| Crystal | Symmetry | Case | Method | Computed smallest direct gap [eV] |
|---|---|---|---|---|
| AgAsCu₂S₄ | Pmn2₁, no. 31 | - | HSE06 | 1.158 |
| ordered Cs₁.₅Rb₀.₅Te | P4̄m2, no. 115 | biaxial ε∥ = -0.75%, (001) plane | LDA | 1.742 |
| AsClSe | P3m1, no. 156 | - | r2SCAN0 | 2.414 |
| AgO₄ScSn | I4̄, no. 82 | - | DD-RSH-CAM+SOC | 4.993 |